Computed values

We ran SOGGA on a neutral Ba vacancy (site 2 of 3) in Ba4Bi2O (P21/m) (28-atom cell, from the pure elements) (remark: doubtful: it includes the strain energy of another functional's geometry) and found that its ΔEf is 3.13 eV.
When a neutral Zr vacancy (17-fold site) in Zr5Sn3C (P63/mcm) (36-atom cell, from the pure elements) is calculated with SOGGA11 (remark: doubtful: it includes the strain energy of another functional's geometry), the ΔEf is 3.88 eV.
When the point defect Va_{As}× (7-fold site) in Ba2Cd2As3 (C2/m, monoclinic) (pure-element reservoirs, 42-atom supercell) is calculated with r²SCAN+D4, the ΔEf is 2.84 eV.
When the point defect Va_{Zn}× (site 3 of 3) in Cu6Zn6In (C2/m, monoclinic) (pure-element reservoirs, 26-atom supercell) is calculated with PBEsol (remark: doubtful), the ΔEf is 1.09 eV.
When the point defect Va_{Cu}× in Pt2Cu2Al (R-3m, rhombohedral) (pure-element reservoirs, 35-atom supercell) is calculated with PBEsol, the ΔEf is 1.22 eV.
We ran HSE06 on the point defect O_{i}× in ScCuZrSe4 (Imma, orthorhombic) (pure-element reservoirs, 28-atom supercell) (remark: doubtful: it includes the strain energy of another functional's geometry) and found that its ΔEf is -1.06 eV.
When the point defect W_{Mn}× (8-fold site) in Ti2WMn3 (P4/mmm, tetragonal) (pure-element reservoirs, 24-atom supercell) is calculated with PET-OMat-S (machine-learned potential), the ΔEf is 1.37 eV.
When the point defect Va_{Sn}× (site 2 of 5) in ordered SnS1.2Se0.8 (P3m1, trigonal) (pure-element reservoirs, 45-atom supercell) is calculated with SOGGA (remark: doubtful: it includes the strain energy of another functional's geometry), the ΔEf is 2.90 eV.